{"compound": "Ni2RuTaO6", "space_group": "R3", "method": "PET-OMat-S (machine-learned potential)", "min. optical phonon freq. at Γ (imag. as negative) [1/cm]": 134.0}
{"compound": "YCo2Al2", "space_group": "I4/mmm", "method": "PBEsol", "min. optical phonon freq. at Γ (imag. as negative) [1/cm]": 143.4}
{"compound": "Cu5HF4", "space_group": "R-3m", "method": "PET-MAD-S 1.6 (machine-learned potential)", "min. optical phonon freq. at Γ (imag. as negative) [1/cm]": -94.28}
{"compound": "Hf4RuAlC2", "space_group": "P-6m2", "method": "PET-OMat-S (machine-learned potential)", "min. optical phonon freq. at Γ (imag. as negative) [1/cm]": 43.68}